Computed values

Calculations on an In atom (neighbours O at 2.09, 2.11, 2.17, 2.19 and 2.24 Å; nearest metal Ga at 2.93 Å; 2.75 Å from the defect) at interstitial H (charge 0; as H on metal; nearest metals Zn at 1.7 Å, Ga at 2.4 Å, In at 2.7 Å, Zn at 2.8 Å and Ga at 2.9 Å) in InGaZnO4 (amorphous) with r2SCAN meta-GGA (remark: a learned potential made the glass; the structure isn't a minimum in HSE06; this form is never the stable one in HSE06) yield an atomic s spin population ρ_s in the PAW sphere of -0.002 electrons, a p spin population ρ_p inside the atom's PAW sphere of -0.002 electrons and a d spin density integrated over the atom's PAW sphere of -0.001 electrons.